## Pb8S5Se3 (Pmm2), neutral H interstitial, 32-atom cell, from the pure elements
r2SCAN meta-GGA results
defect formation energy: 1.3 eV

## CdMg₂Se₂Te (Cmc2₁), (100) slab, 19.6-Å-thick slab
HSE06 hybrid DFT results
computed smallest direct gap: 2.995 eV

## SnNi₃ (I4/mmm), tin-site aluminum, 1-in-8 replacement
DFT (PBEsol) results
density of states within about 0.4 eV of the Fermi level: 0.966 states/eV per atom

## Pt₂Co (Cmcm)
optPBE-vdW results
net moment: 0.8 μB per atom

## SnZnSSe, Br substituting for Se in a sheet, 25% Br
r2SCAN meta-GGA results
height between the outermost atoms: 5.186 Å
mean distance from the doped site to its 3 nearest neighbours: 2.998 Å
change in area per atom: -0.106 %

## GaPt₂Ti (P6₃/mmc)
TASK results
density of states within about 0.2 eV of the Fermi level: 0.453 states/eV per atom

## Ru₂WTi₃ (P4/mmm), (110) slab, 8.7-Å-thick slab
DFT (PBEsol) results
work function: 4.6 eV

## AlGa₃Co₄ (P4/mmm)
SevenNet-0 (machine-learned potential) results
bulk modulus: 192 GPa

## Zn₄Cu₅Ag (P4/mmm), (110) slab, 8.3-Å-thick slab
r2SCAN meta-GGA results
remark: doubtful: the cells may differ in a second way, such as a distortion that only some of them made, so their differences needn't come from the stated change
surface energy: 1.3 J/m²

## RuVBaO₆ (P312)
HSE06 hybrid DFT results
remark: not the ground state; doubtful
mean electron mass: 1.34 electron masses

## Zn7Se2Te5 (Cm), Cl substituting for Te (site 5 of 5), 1 in 15
DFT (PBEsol) results
computed widest gap near the Fermi level: 0.481 eV
computed gap between filled and empty levels: 0.000 eV

## Ni₂SeTe₂ (P1̄), (001) slab, 19.9-Å-thick slab
r2SCAN+rVV10 results
density of states within about 0.2 eV of the Fermi level: 0.649 states/eV per atom

## CuCo₃Pd₄O₈ (R3̄m)
r2SCAN meta-GGA results
density of states within about 0.4 eV of the Fermi level: 0.279 states/eV per atom
spin polarisation near the Fermi level: -41.73 %
largest spin moment on one atom: 0.810 μB

## MnAuCs₂Br₆ (I4/mmm), (100) slab, 15.4-Å-thick slab
r2SCAN+rVV10 results
net moment: 0.4 μB per atom

## Cu₂CaO₃ (Pmmn), calcium-site zirconium, 1-in-8 replacement
SevenNet-0 (machine-learned potential) results
substitution energy: -1.9 eV

## TlPt₅P (P4/mmm), neutral thallium-on-platinum antisite (11-fold site), 28 atoms/cell
HISS results
density of states within about 0.4 eV of the Fermi level: 0.244 states/eV per atom